Simulation summary

Q: What does HSE06 hybrid DFT give for rhombohedral Sn$_{3}$Co$_{4}$YSb$_{9}$ (R3, no. 146)?
A: The calculated band gap is 0.25 eV.

Task: estimate the HSE06 hybrid DFT result for MgZnS2 (P3m1).
Answer: calculated band gap 3.27 eV